First-principles data

Within r2SCAN on r2SCAN+rVV10 geometries, an O atom (in CO; bonded to C) of reacted CO (inserted into a surface Si-Si bond) on F-covered Si(100)-p(2×1) with all dimers doubly occupied (one F per dimer Si) (0.85 nm⁻² coverage) (remark: other products may be lower) is found to have a net Bader charge of the oxygen atom in the ground state of -1.04 e.
Within r2SCAN on r2SCAN+rVV10 geometries, an O atom (in a molecule with no bond to the surface; bonded to C; accepting 2 H bonds from O) of intact adsorbed acetic acid on hydroxylated α-cristobalite SiO2(101) (single silanols, 4.9 OH/nm²) (0.61 nm⁻² coverage) is found to have a net Bader charge of the oxygen atom in the ground state of -1.24 e, a Bader charge on core-ionised O, counting the hole's positive charge of -0.70 e and an adsorbate's uptake of Bader electrons in response to core ionisation (overstates the charge transfer) of 0.10.
Within r2SCAN on r2SCAN+rVV10 geometries, a surface O atom (bonded to 4 Hf; 2.9 Å below the adsorbate-free surface's top heavy atom) beside intact adsorbed acetylacetone (enol) on pristine (001) facet of m-HfO2 (0.95 nm⁻² coverage) (remark: the surface is metastable, as it has a lower form; at best metastable, as a reacted form is lower; a bond of the surface opens) is found to have a net Bader charge of the oxygen atom in the ground state of -1.35 e and a Bader charge on core-ionised O, counting the hole's positive charge of -0.82 e.
A surface O atom (bonded to 4 Zn; 2.6 Å below the surface's top heavy atom; one of 4 alike) of fluorinated wurtzite ZnO(10-10), with 11.9 F per nm² was studied in r2SCAN on r2SCAN+rVV10 geometries (remark: the surface is metastable, as it has a lower form), where its net Bader charge of the oxygen atom in the ground state equals -1.25 e and its Bader charge on core-ionised O, counting the hole's positive charge equals -0.80 e.
Within r2SCAN on r2SCAN+rVV10 geometries, an O atom (in C9H21O6Ti; bonded to 2 O) of the adsorbed product of the step O-Ti(OiPr)3* + O3 → O-Ti(OiPr)2(OCMe2-OOOH)* (earlier: Ti(OiPr)4 binds at O-H and loses OiPr as iPrOH) on hydroxylated anatase TiO2(001) surface (4.7 terminal OH/nm²) (0.78 nm⁻² coverage) (remark: the real surface's full reconstruction is left out; the product may have lower forms; less sure, as electrons probably drifted into a level that the hole pulls down) is found to have a Bader charge on core-ionised O, counting the hole's positive charge of 0.00 e and an adsorbate's uptake of Bader electrons in response to core ionisation (overstates the charge transfer) of 0.14.
An O atom (bonded to Mo) of intact adsorbed MoOCl4 on bare Cu(111) (coverage 1.14 per nm²) was studied in r2SCAN on r2SCAN+rVV10 geometries (remark: at best metastable, as a reacted form is lower), where its net Bader charge of the oxygen atom in the ground state equals -0.72 e.
An O atom (bonded to O and Al of the surface) of adsorbed atomic O on a-Al2O3 with F coverage of 7.2 nm⁻² (0.90 nm⁻² coverage) was studied in r2SCAN on r2SCAN+rVV10 geometries (remark: one small patch, and a learned potential made the glass; the surface is metastable, as it has a lower form; a bond of the surface opens; less sure, as electrons probably drifted into a level that the hole pulls down), where its Bader charge on core-ionised O, counting the hole's positive charge equals -0.38 e and its adsorbate's uptake of Bader electrons in response to core ionisation (overstates the charge transfer) equals 0.64.
An O atom (in HMgO; bonded to H and Mg, and to Zn of the surface) of the adsorbed product of the step O-Mg(C5H5)* + H2O → O-Mg(OH)* + CpH (earlier: MgCp2 binds at O-H and loses Cp as CpH) on amorphous InGaZnO4 surface at a coverage of 6.9 OH per nm² (0.86 nm⁻² coverage) was studied in r2SCAN on r2SCAN+rVV10 geometries (remark: one small patch, and a learned potential made the glass; the surface is metastable, as it has a lower form; the product may have lower forms), where its net Bader charge of the oxygen atom in the ground state equals -1.38 e, its Bader charge on core-ionised O, counting the hole's positive charge equals -0.99 e and its adsorbate's uptake of Bader electrons in response to core ionisation (overstates the charge transfer) equals 0.23.
The V_O-Mg_Zr complex in m-zirconium dioxide (charge state 0, at the O site coordinated by 3 Zr at 2.05–2.16 Å) was studied in r2SCAN, where its Bader charge of one O atom 3.2 Å from the defect center (higher value of the 2 types at that distance) equals -1.31 e, its net Bader charge of one zirconium atom located 3.2 Å from the centre of the defect equals 2.66 e, its net Bader charge of one zirconium atom located 3.3 Å from the centre of the defect equals 2.60 e, its net Bader charge of one oxygen atom located 3.4 Å from the centre of the defect equals -1.36 e, its q_Bader(O) averaged over 2 atoms 3.5 Å from the defect center equals -1.35 e and its net Bader charge of one oxygen atom located 3.6 Å from the centre of the defect equals -1.31 e.
Within r2SCAN, the V_Y-V_O complex in C-type yttria (charge state -1, at the Y site coordinated by 6 O at 2.25–2.33 Å) is found to have a q_Bader(O) averaged over 2 atoms 2.6 Å from the defect center of -1.43 e, a net Bader charge of one yttrium atom located 2.9 Å from the centre of the defect of 2.14 e, a net Bader charge of one oxygen atom located 3.0 Å from the centre of the defect of -1.42 e, a net Bader charge of one oxygen atom located 3.2 Å from the centre of the defect of -1.42 e, a net Bader charge of one yttrium atom located 3.2 Å from the centre of the defect of 2.16 e and a net Bader charge of one yttrium atom located 3.3 Å from the centre of the defect of 2.16 e.
An O atom (bonded to 4 Al at 1.79 to 2.13 Å; 3.4 Å into the amorphous Al2O3 from the electrode's outer plane) in a stack of amorphous Al2O3 capacitor with Mo(110) electrodes and 6.2 excess O atoms per nm² was studied in r2SCAN (remark: one small model of the interface; the stack has a lower, rebuilt form), where its ground-state net Bader charge on the oxygen atom equals -1.74 e and its increase in electron population on the core-hole atom from states within about 1 eV of the Fermi energy equals 0.00.
The Sb_Si defect in sinoite (disilicon dinitride oxide) (charge +1, atom: O with 1 Si at 1.66 Å and 1 Sb at 1.87 Å, 1.9 Å from the defect) was studied in r2SCAN, where its net Bader charge on O in the ground state equals -1.40 e and its Bader charge difference Δq of O (defective minus pristine crystal) equals 0.24 e.
An O atom (bonded to H and C, and to 2 Ta of the surface) of intact adsorbed MeOH on bare (110)-oriented tantalum surface (0.81 nm⁻² coverage) was studied in r2SCAN on r2SCAN+rVV10 geometries (remark: at best metastable, as a reacted form is lower), where its net Bader charge of the oxygen atom in the ground state equals -1.34 e, its Bader charge on core-ionised O, counting the hole's positive charge equals -0.99 e and its adsorbate's uptake of Bader electrons in response to core ionisation (overstates the charge transfer) equals 0.62.
An O atom (in ClMoO2; bonded to Mo, and to In of the surface; one of 2 alike) of the adsorbed product of the step O-H* + MoO2Cl2 → O-MoO2Cl* + HCl on OH-terminated bixbyite In2O3(111) with a bridging OH density of 3.4 nm⁻² (0.56 nm⁻² coverage) was studied in r2SCAN on r2SCAN+rVV10 geometries (remark: the product may have lower forms; less sure, as electrons probably drifted into a level that the hole pulls down), where its Bader charge on core-ionised O, counting the hole's positive charge equals -0.61 e and its adsorbate's uptake of Bader electrons in response to core ionisation (overstates the charge transfer) equals 0.36.
The Au_Sn defect in rutile tin dioxide (defect charge of +1) was studied in r2SCAN, where its q_Bader(O) averaged over 6 atoms 2.0 Å from the defect center equals -1.06 e, its q_Bader(Sn) averaged over 2 atoms 3.2 Å from the defect center equals 2.58 e, its q_Bader(O) averaged over 4 atoms 3.6 Å from the defect center equals -1.28 e, its q_Bader(Sn) averaged over 3 atoms 3.7 Å from the defect center equals 2.58 e and its q_Bader(O) averaged over 2 atoms 4.6 Å from the defect center equals -1.27 e.
An O atom (in CH3O3S; bonded to S; accepting an H bond from O) of reacted MeSO3H (split into CH3O3S (on Mo) and H (on O)) on Mo(110), with half a layer of O in threefold hollows (2×1) (coverage 0.89 per nm²) was studied in r2SCAN on r2SCAN+rVV10 geometries (remark: other products may be lower), where its net Bader charge of the oxygen atom in the ground state equals -1.32 e, its Bader charge on core-ionised O, counting the hole's positive charge equals -0.76 e and its adsorbate's uptake of Bader electrons in response to core ionisation (overstates the charge transfer) equals 0.35.
Within r2SCAN, the O_N-F_N complex in GaN (gallium nitride) (charge +1, atom: O with 4 Ga at 1.95 to 2.11 Å, part of the defect) is found to have a net Bader charge on O in the ground state of -1.32 e.
Within r2SCAN, the Ge_Hf defect in HfZrO4 (HZO) (Pc, no. 7) (polar orthorhombic phase, Hf and Zr in alternate (001) planes, charge -2, atom: O with 1 Ge at 1.96 Å, 1 Hf at 2.08 Å and 1 Zr at 2.11 Å, 2.0 Å from the defect) is found to have a net Bader charge on O in the ground state of -1.32 e and a Bader charge difference Δq of O (defective minus pristine crystal) of 0.01 e.
A surface O atom (bonded to 4 Mg, and to Si of the adsorbate; 0.3 Å above the adsorbate-free surface's top heavy atom) beside reacted trisilylamine (rearranged) on clean MgO(100) (0.71 nm⁻² coverage) was studied in r2SCAN on r2SCAN+rVV10 geometries (remark: other products may be lower), where its net Bader charge of the oxygen atom in the ground state equals -1.69 e and its Bader charge on core-ionised O, counting the hole's positive charge equals -0.98 e.
Within r2SCAN on r2SCAN+rVV10 geometries, a surface O atom (bonded to 2 La, and to Hf of the adsorbate; 1.1 Å above the adsorbate-free surface's top heavy atom) beside the adsorbed product of the step Hf(NMe2)4 → Hf(NMe2)3* + NMe2* on clean hexagonal La2O3(0001) (0.83 nm⁻² coverage) (remark: the product may have lower forms; a little less sure, as it converged slowly) is found to have a Bader charge on core-ionised O, counting the hole's positive charge of -0.80 e.
Within r2SCAN on r2SCAN+rVV10 geometries, an O atom (in C4O4W; bonded to C, and to Rh of the surface) of reacted W(CO)6 (split into C4O4W (on Rh) and 2 × CO (on Rh)) on bare Rh(111) (coverage 1.01 per nm²) (remark: other products may be lower) is found to have a net Bader charge of the oxygen atom in the ground state of -1.11 e, a Bader charge on core-ionised O, counting the hole's positive charge of -0.75 e and an adsorbate's uptake of Bader electrons in response to core ionisation (overstates the charge transfer) of 0.87.
An O atom (bonded to C and Si, and to Ru of the surface; one of 2 alike) of intact adsorbed Si(OEt)4 on (0001) face of ruthenium with 25% of its hcp hollows filled by oxygen in a 2×2 superstructure (0.99 nm⁻² coverage) was studied in r2SCAN on r2SCAN+rVV10 geometries, where its net Bader charge of the oxygen atom in the ground state equals -1.36 e, its Bader charge on core-ionised O, counting the hole's positive charge equals -0.81 e, its adsorbate's uptake of Bader electrons in response to core ionisation (overstates the charge transfer) equals 0.33 and its peak-to-peak variation of the initial-state oxygen 1s shift among like atoms equals 0.27 eV.